Compound, Space group, System, Functional, Remark, Result, expt.
Na2Au3Sb2, R-3m, -, r2SCAN, -, formation energy -0.24 eV per atom, -
Li2EuN2, P-3m1, -, r2SCAN, -, bulk modulus 97 GPa, -
Cu2As2O7, C2/c, -, r2SCAN, -, net magnetic moment 0.00 μB per atom, -
Co1 Cs3 O4, C2/m, -, r2SCAN+U, -, density 4.51 g/cm³, -
Co5 I2 Se4, P-3m1, -, r2SCAN+rVV10, -, formation energy -0.21 eV per atom, -
stannite-type CFTSe, -, -, PBE, -, density 5.45 g/cm³; energy above competing phases 49 meV/atom; cohesive energy 3.45 eV/atom; states at Fermi level 0.21 per eV per atom, "density 5.63 g/cm³ (tetragonal, calculated from X-ray cell)"
manganese nickel nitride, P4/mmm, transition: Curie, "r2SCAN linear response, Monte Carlo", -, Curie temperature by linear response 1093 K, -
scandium oxyhydroxide, Cmc2_1, -, r2SCAN+rVV10, -, computed excess of a free layer's least direct gap over its band gap 0.00 eV; depth of a free layer's highest filled level below the vacuum's 5.47 eV; step in the vacuum level across a free layer 0.00 eV; computed excess of a free layer's band gap over the crystal's -0.26 eV; net moment of a free layer 0 μB per nm², -
Zn(N3)2, C2, -, r2SCAN, -, computed band gap 3.97 eV, -
Cl1 Fe1 Mo1 O4, P4/nmm, -, r2SCAN+U, -, computed least direct gap 2.63 eV, -
lithium thiogermanate, P4_2/nmc, -, r2SCAN, -, density 2.13 g/cm³; energy above competing phases -22 meV/atom; cohesive energy 3.66 eV/atom, "Li4GeS4 (orthorhombic, Pnma): density 2.248 g/cm³ (X-ray density)"
CsLi3(N3)4, C2/m, -, r2SCAN, -, net magnetic moment 0.00 μB per atom, -
Mn1 O4 Rh1, P-42_1m, -, r2SCAN+U, -, largest atomic moment 2.54 μB; magnetisation 0.00 T; size of the spin polarisation at Fermi level 0.0 %; lead of parallel spins over the best other order -5 meV per magnetic atom, -
BaCa2Br6, I-42m, -, r2SCAN+rVV10, -, computed band gap 4.79 eV, -
Ba4 Cd1 P4 Zn1, P2_1, -, a fit to the RPA's screening (on r2SCAN's bands), -, inverse range of the screening 1.19 Å⁻¹, -
Al2 Li1 Sc3, P-3m1, -, r2SCAN, -, net magnetic moment 0.00 μB per atom, -
Br4 Cs4 I1 Tl1, I4/m, -, PBE, -, density 3.95 g/cm³; energy above competing phases 15 meV/atom; cohesive energy 2.74 eV/atom, -
B1 Nb1 O1 Sc1, Cmcm, -, PBE, -, shear modulus 147 GPa; Young's modulus 356 GPa, -
Cs2 Se9 Sn4, C2, -, r2SCAN+rVV10, -, volume 32.8 Å³ per atom, -
I1 Na2 Ni2 O4, Cm, -, r2SCAN, the magnetic order is undecided, largest atomic moment 0.80 μB; magnetisation 0.00 T; lead of parallel spins over the best other order 0.0 meV per magnetic atom, -
CsHfO2F, P4/mmm, -, HSE06, -, computed least direct gap 4.82 eV, -
Ag1 Al1 Y1, Imm2, -, r2SCAN, -, volume 21.5 Å³ per atom, -
Mn1 N2 Na1, I-42d, -, HSE06, -, computed band gap 0.00 eV, -
LiMoO2, C2/m, -, r2SCAN, -, density 6.14 g/cm³; energy above competing phases -9 meV/atom; cohesive energy 5.31 eV/atom; states at Fermi level 0.11 per eV per atom, -
Ca2ScInSe4, Cmmm, -, r2SCAN+rVV10, -, volume 25.6 Å³ per atom, -
Fe2 Nb2 Sn1 Te1, I-42d, -, r2SCAN+rVV10, -, density 8.74 g/cm³; energy above competing phases 82 meV/atom; cohesive energy 5.06 eV/atom, -
cubic cesium calcium bromide, -, -, r2SCAN, -, formation energy -2.25 eV per atom, -
hexagonal nickel selenide, -, "double counting: following, kelvin: 600", "PBEsol+DMFT at 600 K, paramagnetic", -, "paramagnet's gap by DMFT 0.0 eV; mass enhancement by DMFT 1.5; electronic heat capacity coefficient γ by DMFT, per formula unit 4.7 mJ/(mol K²); paramagnet's largest lasting local moment along one axis by DMFT 0.2 μB; largest instantaneous local moment along one axis by DMFT 1.06 μB", -
Cs3CoI5, P-43m, -, PBE, -, formation energy -1.07 eV per atom, -
sodium hexafluoroniobate, Fm-3m, -, r2SCAN, -, formation energy -3.36 eV per atom, -
Al1 C2 O6 Rb1, R-3m, -, r2SCAN+rVV10, -, shear modulus 36 GPa; Young's modulus 94 GPa, -
La2MnGeO6, R-3, -, r2SCAN+U, -, density 6.76 g/cm³; energy above competing phases 4 meV/atom, -